First-principles data

| crystal | symmetry | case | functional | remark | result |
|---|---|---|---|---|---|
| CaTi2O4 | Cmcm | Na substituting for Ti, 25% Na | PBEsol+DMFT | - | largest local d moment surviving at long times in the paramagnet 0.088 μB; largest unscreened (instantaneous) d-shell local moment 1.265 μB |
| CoAl2S4 | I41/amd | - | PBEsol+DMFT | not the ground state | largest local d moment surviving at long times in the paramagnet 2.800 μB; largest unscreened (instantaneous) d-shell local moment 2.845 μB |
| VWPt6 | P-6m2 | neutral V-on-Pt antisite (site 1 of 2), 24-atom cell | PBEsol+DMFT | - | largest local d moment surviving at long times in the paramagnet 0.642 μB; largest unscreened (instantaneous) d-shell local moment 2.010 μB |
| Mg2CrMn3S8 | R-3m | neutral S vacancy (next to 1 Cr, 1 Mg and 2 Mn), 28-atom cell | PBEsol+DMFT | - | largest local d moment surviving at long times in the paramagnet 3.958 μB; largest unscreened (instantaneous) d-shell local moment 4.072 μB |
| Pt2Co3Cu3 | C222 | - | PBEsol+DMFT | - | largest local d moment surviving at long times in the paramagnet 1.430 μB; largest unscreened (instantaneous) d-shell local moment 1.806 μB; quasiparticle mass renormalization 3.159 |
| Heusler Co2MnGa | Fm-3m | substitutional W on the Mn site, 1-in-8 replacement | PBEsol+DMFT | - | largest local d moment surviving at long times in the paramagnet 3.334 μB; largest unscreened (instantaneous) d-shell local moment 3.535 μB |
| TaMn2Ge | P4/mmm | - | PBEsol+DMFT | - | largest local d moment surviving at long times in the paramagnet 0.546 μB; largest unscreened (instantaneous) d-shell local moment 1.919 μB |
| CrMoFe | Cmmm | - | PBEsol+DMFT | - | largest local d moment surviving at long times in the paramagnet 1.705 μB; largest unscreened (instantaneous) d-shell local moment 2.307 μB |
| HfMnInS3 | Cmcm | - | PBEsol+DMFT | not the ground state | largest local d moment surviving at long times in the paramagnet 3.757 μB; largest unscreened (instantaneous) d-shell local moment 3.869 μB |
| Sc2Ru3Ni | R-3m | - | PBEsol+DMFT | - | largest local d moment surviving at long times in the paramagnet 0.135 μB; largest unscreened (instantaneous) d-shell local moment 1.530 μB; quasiparticle mass renormalization 1.196 |
| Ti2CrTa3C6 | C2/m | - | PBEsol+DMFT | - | largest local d moment surviving at long times in the paramagnet 1.143 μB; largest unscreened (instantaneous) d-shell local moment 2.164 μB |
| niobium trialuminide | Pm-3m | - | PBEsol+DMFT | - | largest local d moment surviving at long times in the paramagnet 0.105 μB; largest unscreened (instantaneous) d-shell local moment 1.705 μB; quasiparticle mass renormalization 1.067 |
| Fe2Rh8PtAuGa4 | I4/mmm | - | PBEsol+DMFT | - | largest local d moment surviving at long times in the paramagnet 2.769 μB; largest unscreened (instantaneous) d-shell local moment 2.948 μB |
| Fe4Al3(101) | I4/mmm | t_film = 8.7 Å | PBEsol+DMFT | - | largest local d moment surviving at long times in the paramagnet 2.604 μB; largest unscreened (instantaneous) d-shell local moment 2.764 μB |
| TiMnIrZn | - | (110) film, thickness ~8 Å, Hf replacing the outermost Ti atoms | PBEsol+DMFT | - | largest local d moment surviving at long times in the paramagnet 3.198 μB; largest unscreened (instantaneous) d-shell local moment 3.406 μB |
| Ir10CoNi | Cm | - | PBEsol+DMFT | - | largest local d moment surviving at long times in the paramagnet 0.621 μB; largest unscreened (instantaneous) d-shell local moment 1.597 μB; quasiparticle mass renormalization 1.223 |
| ZrNiCuAl | P-3m1 | - | PBEsol+DMFT | - | largest local d moment surviving at long times in the paramagnet 0.059 μB; largest unscreened (instantaneous) d-shell local moment 1.022 μB |
| PdTl2Cl6 | Fm-3m | - | PBEsol+DMFT | - | largest local d moment surviving at long times in the paramagnet 0.000 μB; largest unscreened (instantaneous) d-shell local moment 1.068 μB |
| MnSn4 | Fmmm | neutral O interstitial, supercell size: 30 atoms | PBEsol+DMFT | - | largest local d moment surviving at long times in the paramagnet 3.309 μB; largest unscreened (instantaneous) d-shell local moment 3.506 μB |
| Ti4C2O | C2/m | - | PBEsol+DMFT | - | largest local d moment surviving at long times in the paramagnet 0.061 μB; largest unscreened (instantaneous) d-shell local moment 1.547 μB; quasiparticle mass renormalization 1.151 |
| Heusler FeCo2Ge | - | substitutional Mo on the Ge site, 1-in-8 replacement | PBEsol+DMFT | - | largest local d moment surviving at long times in the paramagnet 2.567 μB; largest unscreened (instantaneous) d-shell local moment 2.749 μB |
| diiron phosphide | Pnma | - | PBEsol+DMFT | - | largest local d moment surviving at long times in the paramagnet 0.882 μB; largest unscreened (instantaneous) d-shell local moment 1.905 μB; quasiparticle mass renormalization 1.940 |
| HfZrV2Se8 | C2/m | sheet, 2 layers | PBEsol+DMFT | - | largest local d moment surviving at long times in the paramagnet 1.087 μB; largest unscreened (instantaneous) d-shell local moment 2.017 μB; quasiparticle mass renormalization 1.952 |
| L12 FePd3 | - | substitutional Ir on the Fe site, 1-in-8 replacement | PBEsol+DMFT | - | largest local d moment surviving at long times in the paramagnet 3.031 μB; largest unscreened (instantaneous) d-shell local moment 3.127 μB |